{"compound": "a-SiO2 (4.1 OH/nm²) after the reaction O-H* + Mo(NtBu)2(NMe2)2 → O-Mo(NtBu)2(NMe2)* + HNMe2", "system": "reaction Mo(NtBu)2(NMe2)* + H2 → MoH(NtBu)(NHtBu)(NMe2)*, lateral cell area 1.45 nm², under 10 Pa of gas", "method": "transition-state theory on HSE06-D3(BJ)//r2SCAN+rVV10", "remark": "not checked against measurements; one patch of a glass that a learned potential made; the slab has a lower form; with estimated vibrations", "common logarithm of the forward reaction rate coefficient (per second, from the adsorbed state) at 250 °C": -3.7}
{"compound": "amorphous Si3N4 with 4.3 NH2 and 4.3 NH per 100 Å² of surface", "system": "reaction Mo(MeCp)(CO)2(NO) → Mo(MeCp)(CO)(NO)* + CO (Mo(MeCp)(CO)2(NO) = dicarbonyl(methylcyclopentadienyl)(nitrosyl)molybdenum), surface cell area 1.16 nm²", "method": "rev-vdW-DF2//r2SCAN+rVV10", "remark": "not checked against measurements; its edge-sharing tetrahedra may be unusually reactive; one patch of a glass that a learned potential made; the slab has a lower form", "E(adsorbed products) − E(separated reactants) [eV]": 0.18, "reaction energy from the separated reactants to the separated products [eV]": 0.35, "desorption energy E_des of the gas-phase product [eV]": 0.17}
{"compound": "hexagonal GaN", "system": "N-site Se, charge +1, atom: N with 4 Ga at 1.91 to 1.96 Å, 3.3 Å from the defect", "method": "PBEsol ΔSCF on r2SCAN geometries", "remark": "such values missed their lab check", "N 1s binding energy shift with respect to the pristine bulk [eV]": 0.44}
{"compound": "bcc Mo", "system": "substitutional Hf", "method": "DFT (PBEsol)", "remark": "this method missed its lab check", "formation energy relative to the unstrained crystal at -1.5% hydrostatic volume strain [meV]": 102, "formation energy relative to the unstrained crystal at +1.5% hydrostatic volume strain [meV]": -103, "E_f(ε) − E_f(0) for biaxial strain ε = -2% in the (110) plane [meV]": 152, "E_f(ε) − E_f(0) for biaxial strain ε = +2% in the (110) plane [meV]": -146, "change in defect formation energy at -1% strain under uniaxial stress along [100] [meV]": 34, "change in defect formation energy at +1% strain under uniaxial stress along [100] [meV]": -33}